First-principles data

Formula & Symmetry & Case & Theory & Remark & Result \\
\hline
MnAl$_3$(100) surface & P4$_2$/mnm, No. 136 & film thickness 9.3 Å & r2SCAN & doubtful & average distance from each atom to its closest neighbor 2.425 angstrom; slab thickness d between the centres of the outermost atoms 8.261 angstrom; minimum nearest-neighbour distance 2.362 angstrom \\
In$_6$P$_2$As$_3$Sb(110) surface & P2/m, No. 10 & film thickness 3.4 Å & PBEsol & - & average distance from each atom to its closest neighbor 2.615 angstrom; slab thickness d between the centres of the outermost atoms 4.551 angstrom; minimum nearest-neighbour distance 2.490 angstrom \\
La$_2$C$_2$O & - & thin film exposing the (010) face, ~9 Å thick, indexed on the ordered crystal's axes, outermost C replaced by N & PBEsol & - & average distance from each atom to its closest neighbor 1.965 angstrom; z$_{max}$ − z$_{min}$ of the atomic positions 6.797 angstrom; nearest-neighbour distance from a substitution site to the rest of the slab 1.239 angstrom \\
Ca$_2$IrZn$_6$(10$\bar{1}$0) surface & P$\bar{3}$m1, No. 164 & film thickness 9.6 Å & r2SCAN & - & average distance from each atom to its closest neighbor 2.635 angstrom; slab thickness d between the centres of the outermost atoms 8.025 angstrom; minimum nearest-neighbour distance 2.477 angstrom \\
Mg$_7$Pd$_2$Ag(11$\bar{2}$0) surface & P3m1, No. 156 & film thickness 9.2 Å & r2SCAN & - & average distance from each atom to its closest neighbor 2.666 angstrom; slab thickness d between the centres of the outermost atoms 8.335 angstrom; minimum nearest-neighbour distance 2.582 angstrom \\
Ti3Ir & Fm-3m & (110) surface, 4.4 Å film & r2SCAN & - & average distance from each atom to its closest neighbor 2.566 angstrom; slab thickness d between the centres of the outermost atoms 2.760 angstrom; minimum nearest-neighbour distance 2.488 angstrom \\
MgCdTe2 & C2/m & (010) surface, 4.2 Å film & r2SCAN & - & average distance from each atom to its closest neighbor 2.736 angstrom; slab thickness d between the centres of the outermost atoms 2.748 angstrom; minimum nearest-neighbour distance 2.723 angstrom \\
RhAg$_8$(110) surface & I4/mmm, No. 139 & film thickness 12.0 Å & r2SCAN & - & average distance from each atom to its closest neighbor 2.815 angstrom; slab thickness d between the centres of the outermost atoms 10.03 angstrom; minimum nearest-neighbour distance 2.789 angstrom \\
NaAgC$_2$(110) surface & P4/mmm, No. 123 & film thickness 15.8 Å & HSE06 & - & average distance from each atom to its closest neighbor 1.810 angstrom; slab thickness d between the centres of the outermost atoms 13.56 angstrom; minimum nearest-neighbour distance 1.237 angstrom \\
Ba$_2$Sr$_3$Au$_2$O$_8$ & Fmm2, No. 42 & - & HSE06 & - & average distance from each atom to its closest neighbor 2.210 angstrom; lattice parameter a 6.695 angstrom; unit-cell parameter b 12.06 angstrom; unit cell dimension c 11.95 angstrom; mean nearest-neighbour (NN) distance of barium for a coordination number of 8 2.768 angstrom; mean nearest-neighbour (NN) distance of strontium for a coordination number of 8 2.706 angstrom \\
TiSiGe & Fdd2 & (010) surface, 8.6 Å film & r2SCAN & - & average distance from each atom to its closest neighbor 2.529 angstrom; slab thickness d between the centres of the outermost atoms 6.732 angstrom; minimum nearest-neighbour distance 2.485 angstrom \\
MnFe2Ni & P3m1 & (11-20) surface, 3.7 Å film & r2SCAN & doubtful: the cells may differ in a second way, such as a distortion that only some of them made, so their differences needn't come from the stated change & average distance from each atom to its closest neighbor 2.391 angstrom; slab thickness d between the centres of the outermost atoms 2.933 angstrom; minimum nearest-neighbour distance 2.279 angstrom \\
PtNi$_2$(010) surface & C2/m, No. 12 & film thickness 5.5 Å & PBEsol & - & average distance from each atom to its closest neighbor 2.499 angstrom; slab thickness d between the centres of the outermost atoms 3.678 angstrom; minimum nearest-neighbour distance 2.482 angstrom \\
BaSrPt & F-43m & (110) surface, 5.3 Å film & r2SCAN & - & average distance from each atom to its closest neighbor 2.990 angstrom; slab thickness d between the centres of the outermost atoms 3.034 angstrom; minimum nearest-neighbour distance 2.976 angstrom \\
TiMnRh$_2$(110) surface & P4/mmm, No. 123 & film thickness 6.5 Å & PBEsol & - & average distance from each atom to its closest neighbor 2.561 angstrom; slab thickness d between the centres of the outermost atoms 4.438 angstrom; minimum nearest-neighbour distance 2.488 angstrom \\
La3Pt3P2 & - & (001) film, about 8 Å thick (on the ordered crystal's own axes), with Pd for the outermost Pt & PBEsol & - & average distance from each atom to its closest neighbor 2.636 angstrom; z$_{max}$ − z$_{min}$ of the atomic positions 5.922 angstrom; nearest-neighbour distance from a substitution site to the rest of the slab 2.306 angstrom \\
Zr$_2$Ni$_2$Sn(100) surface & P4$_2$/mnm, No. 136 & film thickness 3.5 Å & r2SCAN & - & average distance from each atom to its closest neighbor 2.529 angstrom; slab thickness d between the centres of the outermost atoms 1.953 angstrom; minimum nearest-neighbour distance 2.482 angstrom \\
Mn5ZnGa2 & I4/mmm & (100) surface, 7.5 Å film & PBEsol & doubtful & average distance from each atom to its closest neighbor 2.462 angstrom; slab thickness d between the centres of the outermost atoms 6.020 angstrom; minimum nearest-neighbour distance 2.255 angstrom \\
In2Al3P5 & R3m & (11-20) surface, 8.0 Å film & PBEsol & - & average distance from each atom to its closest neighbor 2.390 angstrom; slab thickness d between the centres of the outermost atoms 6.868 angstrom; minimum nearest-neighbour distance 2.319 angstrom \\
BaCaPt$_2$Ga$_2$(11$\bar{2}$0) surface & P$\bar{3}$m1, No. 164 & film thickness 4.4 Å & r2SCAN & - & average distance from each atom to its closest neighbor 2.672 angstrom; slab thickness d between the centres of the outermost atoms 2.983 angstrom; minimum nearest-neighbour distance 2.461 angstrom \\
Au$_4$Al(010) surface & Cmmm, No. 65 & film thickness 19.5 Å & r2SCAN & - & average distance from each atom to its closest neighbor 2.595 angstrom; slab thickness d between the centres of the outermost atoms 17.76 angstrom; minimum nearest-neighbour distance 2.562 angstrom \\
FeGaGe(010) surface & Fddd, No. 70 & film thickness 8.5 Å & r2SCAN & - & average distance from each atom to its closest neighbor 2.446 angstrom; slab thickness d between the centres of the outermost atoms 7.549 angstrom; minimum nearest-neighbour distance 2.411 angstrom \\
LaTaGe & - & (100) film, about 8 Å thick (on the ordered crystal's own axes), with Y for the outermost La & PBEsol & - & average distance from each atom to its closest neighbor 2.776 angstrom; z$_{max}$ − z$_{min}$ of the atomic positions 6.183 angstrom; nearest-neighbour distance from a substitution site to the rest of the slab 2.948 angstrom \\
Ru$_2$Co(0001) surface & P$\bar{3}$m1, No. 164 & film thickness 6.3 Å & PBEsol & - & average distance from each atom to its closest neighbor 2.492 angstrom; slab thickness d between the centres of the outermost atoms 3.962 angstrom; minimum nearest-neighbour distance 2.492 angstrom \\
Sr$_2$GaSbP(010) surface & P2$_1$/m, No. 11 & film thickness 8.8 Å & r2SCAN & - & average distance from each atom to its closest neighbor 2.612 angstrom; slab thickness d between the centres of the outermost atoms 8.058 angstrom; minimum nearest-neighbour distance 2.242 angstrom \\
Ni$_2$Ga$_2$Al & - & thin film exposing the (11$\bar{2}$0) face, ~8 Å thick, indexed on the ordered crystal's axes, outermost Al replaced by Sn & PBEsol & - & average distance from each atom to its closest neighbor 2.400 angstrom; z$_{max}$ − z$_{min}$ of the atomic positions 6.839 angstrom; nearest-neighbour distance from a substitution site to the rest of the slab 2.512 angstrom \\
La$_3$Zn$_2$Al & - & thin film exposing the (110) face, ≈13 Å thick, Al → In substitution at the outermost Al sites & PBEsol & - & average distance from each atom to its closest neighbor 3.133 angstrom; z$_{max}$ − z$_{min}$ of the atomic positions 10.44 angstrom; nearest-neighbour distance from a substitution site to the rest of the slab 3.277 angstrom \\
InGaS2 & P63mc & sheet, 1 layer & r2SCAN+D3(BJ) & - & average distance from each atom to its closest neighbor 2.429 angstrom; z$_{max}$ − z$_{min}$ of the atomic positions 4.901 angstrom; lattice parameter a 3.711 angstrom \\
TiNb$_2$N$_3$(11$\bar{2}$0) surface & P$\bar{6}$m2, No. 187 & film thickness 7.3 Å & r2SCAN & - & average distance from each atom to its closest neighbor 2.088 angstrom; slab thickness d between the centres of the outermost atoms 5.712 angstrom; minimum nearest-neighbour distance 1.955 angstrom \\
monoclinic Ga2SSeTe & No. 9 & (010) slab, 13.7 Å slab & r2SCAN & - & average distance from each atom to its closest neighbor 2.341 angstrom; slab thickness d between the centres of the outermost atoms 12.93 angstrom; minimum nearest-neighbour distance 2.072 angstrom \\
BaSr2RhO5 & Immm & (010) surface, 5.9 Å film & r2SCAN & - & average distance from each atom to its closest neighbor 2.125 angstrom; slab thickness d between the centres of the outermost atoms 4.992 angstrom; minimum nearest-neighbour distance 1.941 angstrom \\
TaNbO$_5$(010) surface & P2$_1$/m, No. 11 & film thickness 7.7 Å & r2SCAN & - & average distance from each atom to its closest neighbor 1.862 angstrom; slab thickness d between the centres of the outermost atoms 6.297 angstrom; minimum nearest-neighbour distance 1.817 angstrom \\